formula & case & theory & remark & result \\
\hline
indium gallium oxide (amorphous, 1 In per 1 Ga) & O atom (of a hydroxyl; neighbours Ga at 1.86 Å (which has 4 O), In at 2.14 Å (5 O); H at 1.038 Å; 1.04 Å from the defect) at interstitial H (charge +1; as a hydroxyl; nearest metals Ga at 2.4 Å, In at 2.7 Å, Ga at 2.8 Å, In at 2.9 Å and In at 3.1 Å) & LAK on r2SCAN geometries & such values missed their lab check; a learned potential made the glass; includes a lasting rearrangement of the glass & oxygen-17 quadrupolar coupling C_Q 5.82 MHz; asymmetry parameter of the nuclear quadrupole interaction 0.19 \\
indium gallium oxide (amorphous, 1 In per 5 Ga) & O atom (bonded to 1 In and 2 Ga; 3.97 Å from the defect) at an O vacancy holding one H (charge +1; as H on metal; the missing O was bonded to 3 Ga; nearest metals Ga at 2.0 Å, Ga at 2.2 Å, Ga at 2.7 Å, Ga at 3.0 Å and Ga at 3.3 Å) & HSE06 on r2SCAN geometries & such values missed their lab check; a learned potential made the glass; includes a lasting rearrangement of the glass & oxygen-17 quadrupolar coupling C_Q 5.91 MHz \\
a-InGaZnO$_{4}$ at a low density of 4.75 g/cm³ & O atom (bonded to 3 In at 2.08 to 2.17 Å), defect-free, melt-quenched sample 5 & DFT-r2SCAN & such values missed their lab check; a learned potential made the glass & oxygen-17 quadrupolar coupling C_Q 3.57 MHz; asymmetry parameter of the nuclear quadrupole interaction 0.67 \\
amorphous In-Ga-Zn-O (In:Ga:Zn = 3:1:2) & O atom (bonded to 3 In and 1 Zn; 3.34 Å from the defect) at an O vacancy holding one H (charge +1; as H on metal; the missing O was bonded to 3 In and 1 Ga; nearest metals In at 2.0 Å, In at 2.2 Å, In at 2.3 Å, Ga at 2.8 Å and Zn at 3.2 Å) & DFT-r2SCAN & such values missed their lab check; a learned potential made the glass & oxygen-17 quadrupolar coupling C_Q 4.02 MHz; asymmetry parameter of the nuclear quadrupole interaction 0.20 \\
amorphous In-Ga-Zn-O (In:Ga:Zn = 2:1:1) & O atom (bonded to 3 In and 1 Zn at 2.08 to 2.25 Å), defect-free, melt-quenched sample 4 & DFT-r2SCAN & such values missed their lab check; a learned potential made the glass & oxygen-17 quadrupolar coupling C_Q -2.65 MHz; asymmetry parameter of the nuclear quadrupole interaction 0.43 \\
amorphous In-Ga-Zn-O (In:Ga:Zn = 2:1:3) & O atom (bonded to 1 In, 1 Ga and 2 Zn; 2.88 Å from the defect) at an O vacancy (charge 0; the missing O was bonded to 2 In and 2 Zn; nearest metals Zn at 1.6 Å, In at 1.7 Å, In at 2.4 Å, Zn at 2.4 Å and Zn at 3.7 Å) & HSE06 on r2SCAN geometries & such values missed their lab check; a learned potential made the glass & oxygen-17 quadrupolar coupling C_Q -3.50 MHz \\
amorphous In-Ga-Zn-O (In:Ga:Zn = 5:1:6) & O atom (of a hydroxyl; neighbours Zn at 2.01 Å (which has 4 O), In at 2.17 Å (5 O), Zn at 2.32 Å (5 O); H at 0.990 Å; 0.99 Å from the defect) at interstitial H (charge +1; as a hydroxyl; nearest metals Zn at 2.4 Å, Zn at 2.4 Å, In at 2.5 Å, Zn at 2.8 Å and In at 2.9 Å) & LAK on r2SCAN geometries & such values missed their lab check; a learned potential made the glass & oxygen-17 quadrupolar coupling C_Q -4.38 MHz; asymmetry parameter of the nuclear quadrupole interaction 0.43 \\
amorphous In-Ga-Zn-O (In:Ga:Zn = 10:1:1) & O atom (bonded to 4 In; 3.16 Å from the defect) at an O vacancy (charge +2; the missing O was bonded to 4 In; nearest metals In at 2.3 Å, In at 2.4 Å, In at 2.4 Å, In at 2.8 Å and In at 3.4 Å) & HSE06 on r2SCAN geometries & such values missed their lab check; a learned potential made the glass & oxygen-17 quadrupolar coupling C_Q -0.90 MHz \\
amorphous In-Ga-Zn oxide (In:Ga:Zn = 1:3:6) & O atom (bonded to 1 In, 1 Ga and 2 Zn; 3.74 Å from the defect) at an O vacancy holding one H (charge +1; as H on metal; the missing O was bonded to 1 In, 2 Ga and 1 Zn; nearest metals Ga at 1.8 Å, Zn at 1.9 Å, In at 2.6 Å, Ga at 2.9 Å and Ga at 3.3 Å) & DFT-r2SCAN & such values missed their lab check; a learned potential made the glass; includes a lasting rearrangement of the glass & oxygen-17 quadrupolar coupling C_Q 3.46 MHz; asymmetry parameter of the nuclear quadrupole interaction 0.56 \\
amorphous In-Ga-Zn-O (In:Ga:Zn = 2:2:1) & O atom (bonded to 1 In, 1 Ga and 2 Zn; 3.70 Å from the defect) at interstitial H (charge -1; as a hydroxyl; nearest metals Zn at 2.4 Å, In at 2.7 Å, In at 2.8 Å, Ga at 2.9 Å and In at 3.1 Å) & LAK on r2SCAN geometries & such values missed their lab check; a learned potential made the glass; metals trap two of the electrons, and in HSE06 such forms are almost never as stable as charge +1 & oxygen-17 quadrupolar coupling C_Q 3.59 MHz \\
amorphous In-Ga-Zn-O (In:Ga:Zn = 4:2:3) & O atom (bonded to 2 In, 1 Ga and 1 Zn; to 2 In, 2 Ga and 1 Zn without the defect; 2.46 Å from the defect) at an O vacancy holding one H (charge +1; as H on metal; the missing O was bonded to 2 In and 1 Ga; nearest metals Ga at 1.7 Å, In at 2.2 Å, In at 2.3 Å, Zn at 2.7 Å and Zn at 3.5 Å) & LAK on r2SCAN geometries & such values missed their lab check; a learned potential made the glass & oxygen-17 quadrupolar coupling C_Q 2.44 MHz \\
amorphous In-Ga-Zn oxide (In:Ga:Zn = 2:1:2) & O atom (bonded to 3 In and 1 Ga; 3.97 Å from the defect) at interstitial H (charge +1; as a hydroxyl; nearest metals Zn at 2.4 Å, In at 2.5 Å, Ga at 2.5 Å, Ga at 2.5 Å and Zn at 2.6 Å) & HSE06 on r2SCAN geometries & such values missed their lab check; a learned potential made the glass & oxygen-17 quadrupolar coupling C_Q 2.89 MHz \\
indium gallium oxide (amorphous, 1 In per 2 Ga) & O atom (bonded to 2 In and 1 Ga; 3.92 Å from the defect) at an O vacancy (charge +2; the missing O was bonded to 1 In and 2 Ga; nearest metals Ga at 2.1 Å, In at 2.1 Å, Ga at 2.2 Å, Ga at 2.6 Å and Ga at 3.4 Å) & HSE06 on r2SCAN geometries & such values missed their lab check; a learned potential made the glass; includes a lasting rearrangement of the glass & oxygen-17 quadrupolar coupling C_Q 5.70 MHz \\
amorphous In-Ga-Zn-O (In:Ga:Zn = 1:4:1) & O atom (bonded to 1 In, 1 Ga and 1 Zn; 3.06 Å from the defect) at an O vacancy (charge +2; the missing O was bonded to 3 Ga; nearest metals Ga at 2.0 Å, Ga at 2.1 Å, Ga at 2.2 Å, Ga at 2.9 Å and Ga at 3.5 Å) & HSE06 on r2SCAN geometries & such values missed their lab check; a learned potential made the glass; includes a lasting rearrangement of the glass & oxygen-17 quadrupolar coupling C_Q 4.73 MHz \\
indium zinc oxide (amorphous, 5 In per 1 Zn) & O atom (bonded to 4 In at 2.17 to 2.31 Å) (the higher in coupling of 2 such), defect-free, melt-quenched sample 2 & DFT-r2SCAN & such values missed their lab check; a learned potential made the glass; the sign means little, as η is near 1 & oxygen-17 quadrupolar coupling C_Q 1.75 MHz; asymmetry parameter of the nuclear quadrupole interaction 0.99 \\
amorphous Ga-Zn oxide (Ga:Zn = 5:1) & O atom (bonded to 3 Ga at 1.88 to 1.92 Å), defect-free, quenched sample 1 & LAK on r2SCAN geometries & such values missed their lab check; a learned potential made the glass & oxygen-17 quadrupolar coupling C_Q 5.26 MHz \\
indium zinc oxide (amorphous, 1 In per 3 Zn) & O atom (bonded to 1 In and 3 Zn; 3.44 Å from the defect) at an O vacancy holding one H (charge +1; as H on metal; the missing O was bonded to 1 In and 3 Zn; nearest metals Zn at 1.9 Å, Zn at 2.0 Å, In at 2.3 Å, Zn at 2.4 Å and Zn at 3.1 Å) & LAK on r2SCAN geometries & such values missed their lab check; a learned potential made the glass & oxygen-17 quadrupolar coupling C_Q 1.37 MHz \\
amorphous In2O3 & O atom (bonded to 3 In; 3.42 Å from the defect) at interstitial H (charge +1; as a hydroxyl; nearest metals In at 2.7 Å, In at 2.8 Å, In at 3.1 Å, In at 3.2 Å and In at 3.2 Å) & HSE06 on r2SCAN geometries & such values missed their lab check; a learned potential made the glass; includes a lasting rearrangement of the glass & oxygen-17 quadrupolar coupling C_Q 6.35 MHz \\
gallium zinc oxide (amorphous, 1 Ga per 5 Zn) & O atom (bonded to 1 Ga and 2 Zn; 3.83 Å from the defect) at an O vacancy (charge 0; the missing O was bonded to 4 Zn; nearest metals Zn at 1.6 Å, Zn at 1.7 Å, Zn at 1.7 Å, Zn at 1.9 Å and Zn at 3.7 Å) & DFT-r2SCAN & such values missed their lab check; a learned potential made the glass & oxygen-17 quadrupolar coupling C_Q -4.37 MHz; asymmetry parameter of the nuclear quadrupole interaction 0.70 \\
amorphous In-Ga-Zn oxide (In:Ga:Zn = 1:3:2) & O atom (bonded to 3 Ga and 1 Zn; to 2 Ga and 1 Zn without the defect; 3.16 Å from the defect) at an O vacancy holding one H (charge +1; as H on metal; the missing O was bonded to 1 In and 2 Ga; nearest metals Ga at 1.8 Å, In at 2.1 Å, Ga at 2.8 Å, Ga at 3.2 Å and Ga at 3.2 Å) & DFT-r2SCAN & such values missed their lab check; a learned potential made the glass; the sign means little, as η is near 1 & oxygen-17 quadrupolar coupling C_Q -3.81 MHz; asymmetry parameter of the nuclear quadrupole interaction 0.93 \\
amorphous In-Ga-Zn-O (In:Ga:Zn = 3:1:1) & O atom (bonded to 2 In and 1 Ga at 1.89 to 2.24 Å), defect-free, melt-quenched sample 1 & r2SCAN with semicore states & such values missed their lab check; a learned potential made the glass & oxygen-17 quadrupolar coupling C_Q 3.92 MHz \\
amorphous Ga2O3 & O atom (bonded to 3 Ga at 1.85 to 1.92 Å), defect-free, quenched sample 1 & LAK on r2SCAN geometries & such values missed their lab check; a learned potential made the glass & oxygen-17 quadrupolar coupling C_Q 4.63 MHz \\
amorphous In-Ga-Zn oxide (In:Ga:Zn = 1:1:2) & O atom (bonded to 2 Ga and 1 Zn; 2.83 Å from the defect) at an O vacancy holding one H (charge +1; as H on metal; the missing O was bonded to 1 Ga and 2 Zn; nearest metals Ga at 1.8 Å, Zn at 2.0 Å, Zn at 2.5 Å, Zn at 3.5 Å and Zn at 3.7 Å) & DFT-r2SCAN & such values missed their lab check; a learned potential made the glass & oxygen-17 quadrupolar coupling C_Q 5.68 MHz; asymmetry parameter of the nuclear quadrupole interaction 0.17 \\
indium zinc oxide (amorphous, 1 In per 2 Zn) & O atom (bonded to 3 In and 1 Zn; 3.13 Å from the defect) at an O vacancy holding two H (charge 0; as two H on metals; the missing O was bonded to 2 In and 2 Zn; nearest metals Zn at 1.9 Å, In at 2.1 Å, In at 2.2 Å, Zn at 3.0 Å and Zn at 3.3 Å) & LAK on r2SCAN geometries & such values missed their lab check; a learned potential made the glass & oxygen-17 quadrupolar coupling C_Q 2.03 MHz \\